| Crystal | Symmetry | System | Functional | Remark | Result |
|---|---|---|---|---|---|
| 3C-gallium phosphide | - | Ga-site vacancy (VGa), μ_tot(q = -1) = 2 μB, μ_tot(q = -2) = 1 μB | HISS | such values missed their lab check | Eem for electron capture at q = -1 (vertical, if radiative) 1.10 eV; vertical excitation energy from the defect level to the CBM, initial charge state -2 1.75 eV; vertical emission energy for radiative capture of a hole by the defect in charge state -2 0.79 eV; vertical photoionisation energy for hole release from charge state -1 1.44 eV |
| freestanding monolayer h-BN | - | one impact of a neutral 15 eV Ar atom, incident along the normal, on a line that passes 0.71 Å from B at the top and 0.73 Å from N at the top, slab at 0 K, at the moment of the greatest force on the projectile | r2SCAN+rVV10 on r2SCAN geometries | not checked against measurements; one trajectory, not a mean | PE vs. resting slab + distant projectile 7.22 eV |
| aqueous-phase Si-O bond breaking of the silylated oxide or low-k film cluster model Si(OH)3-OSi(CH3)3 by H3PO4 | - | 3 extra explicit H2O, [etchant] = 1 M, associative pathway | ωB97M-V/C-PCM//B3LYP-D4 | this method missed its lab check | relative Gibbs energy of TS4 (hydrogen transfer, 25 °C, separated reactants taken as zero) 80.9 kJ/mol; ΔG for forming the fourth intermediate, an adduct, from the isolated reactants at 25 °C 71.5 kJ/mol; relative free energy of the product complex (PC) at 25 °C, with the sum of the isolated reactants set to zero 28.5 kJ/mol |
| Si2H6* → 2 SiH3* over I-covered, Si-terminated Mo3Si(110) at an I density of 5.9 nm⁻² | - | 1.35 nm² surface supercell | harmonic transition-state theory on optB88-vdW//rev-vdW-DF2 | the same calculation in rev-vdW-DF2 missed its lab check on clean surfaces' barriers; the layer rearranges into a higher form than its reference, and a lower one may exist | log10 of the reactive sticking probability at 300 °C, assuming no blocking by the layer -18.5 |
| clean Ge(001)-2x1 | - | neutral Ga atom on Ge's site, surface cell area 1.28 nm² | HSE06-D3(BJ)//r2SCAN+rVV10 | r2SCAN+rVV10 missed its lab check | segregation energy from the ninth to the second atomic layer, negative if favourable 0.02 eV |
| the reaction OC(O)CC(O)O* → OC(O)CCO* + O* on Ir(100) | - | - | rev-vdW-DF2 | not checked against measurements | reaction energy relative to isolated adsorbed species, without coadsorbate interactions 0.38 eV |
| ZnO(10-10) (wurtzite, clean surface) | - | O atom (in ClMoO2; bonded to Mo, and to Zn of the surface) of reacted MoO2Cl2 (split into ClMoO2 (on O and Zn) and Cl (on Zn)), adsorbate coverage of 0.75 per nm² | r2SCAN+rVV10 | other products may be lower | d_O-Mo 1.78 Å; O–Zn bond length to the surface 1.89 Å; height relative to the topmost heavy atom of the surface before adsorption 1.6 Å |
| beta-gallium oxide | - | substitutional Rh on the Ga site (RhGa), on Ga bonded to 6 O at 2.00 Å on average, magnetization 2 μB per cell at charge +2 and 1 μB per cell at charge +1 | DD-r2SCAN | such values missed their lab check | Eem for electron capture at q = +2 (vertical, if radiative) 3.93 eV; vertical excitation energy from the defect level to the CBM, initial charge state +1 5.46 eV |
| cubic cobalt disilicide | Fm-3m | decohesion at a (111) layer of indium atoms substituting for silicon, fluorite lattice, In sheet at 2.05 per nm² = 1 per 4 2D primitive cells, neutral cell, interplanar spacing at the cut 1.53 Å, Si termination on both cleaved faces | RPBE on rescaled r2SCAN geometries | not checked against measurements | change in work of separation per In solute atom vs. the undoped crystal, without surface relaxation -1.00 eV; peak cohesive stress in unrelaxed cleavage, approximated by the stress at r2SCAN's peak-stress opening 21.7 GPa; relative change in peak traction compared with the pure crystal, estimated at the r2SCAN peak opening -13.6 % |
| diffusion of the pair of substitutional Sn and a vacancy on Si sites along the (131) twin boundary in C54 TiSi2 | - | a < b < c | r²SCAN | not checked against measurements | migration activation energy Ea,m parallel to [10-1] 1.62 eV; in-plane hopping barrier perpendicular to [10-1] 2.07 eV; minimum migration barrier over directions, relative to the bulk value 0.83 eV; migration barrier in the easiest direction minus the bulk's, plus the segregation energy -0.63 eV |
| interstitial hydrogen in amorphous gallium zinc oxide (Ga:Zn = 5:1) | - | realization no. 6 of the 174-atom cell | r2SCAN + transition-state theory | a learned potential made the glass; not checked against measurements | hydrogen/deuterium diffusion coefficient ratio, DH/DD, at 100 °C 2.3; hydrogen/deuterium diffusion coefficient ratio, DH/DD, at 200 °C 1.8; hydrogen/deuterium diffusion coefficient ratio, DH/DD, at 300 °C 1.6; hydrogen/deuterium diffusion coefficient ratio, DH/DD, at 400 °C 1.5 |
| gas-phase oxidative addition WCp2 + HF → WHCp2F | - | - | PBE0-D3(BJ) on a saddle from the learned potential OrbMol-v2 | not checked against measurements; DFT didn't confirm this saddle; strong spin-orbit coupling is left out | saddle-point electronic energy on the singlet PES relative to the reactant asymptote 36.1 kJ/mol |